Q: What does DFT (r2SCAN) give for S-decorated O vacancy near the interface of amorphous SiO2 on amorphous InGaZnO4 (5.6 Å into the amorphous SiO2 from interface 1) (remark: one site in one model; a lower state of another sort isn't counted; not checked against measurements)?
A: The passivation reaction energy (negative if exothermic) exchanging atoms with orthorhombic S8 (Fermi level at mid-gap of amorphous InGaZnO4) is 0.90 eV and the passivation reaction energy (negative if exothermic) from H2S, releasing H2 (Fermi level at mid-gap of amorphous InGaZnO4) is 1.18 eV.

Q: What does DFT (r2SCAN) give for (V_O + S) near the interface of β-Ga2O3(-201) with overlying amorphous Al2O3 (1.1 Å into the amorphous Al2O3 from interface 1) (remark: one site in one model; a lower structure may be missing; not checked against measurements)?
A: The passivation reaction energy (negative if exothermic) exchanging atoms with orthorhombic S8 (Fermi level at mid-gap of β-Ga2O3) is -0.03 eV and the passivation reaction energy (negative if exothermic) from H2S, releasing H2 (Fermi level at mid-gap of β-Ga2O3) is 0.25 eV.